{"formula": "ZnCd2Se3", "sg": "P3m1", "case": "-1% uniaxial strain along [0001]", "xc": "PET-OMAD-S (machine-learned potential)", "lowest optical-branch frequency at the BZ center (negative for an imaginary mode) [cm-1]": 22.66}
{"formula": "D022 Pd3V", "sg": "I4/mmm", "case": "[100]–[001] shear strain: +4.5%", "xc": "GAM", "remark": "doubtful", "strain energy [meV atom⁻¹]": 10.63, "σ_shear [GPa]": 4.808}
{"formula": "SnPbSSe", "sg": "R3m", "case": "+0.8% isotropic strain within the (0001) plane", "xc": "SOGGA", "volume [Å3/atom]": 26}
{"formula": "Ti6HfAl", "sg": "P-6m2", "xc": "GGA-PBEsol", "ΔHf [eV per atom]": -0.1}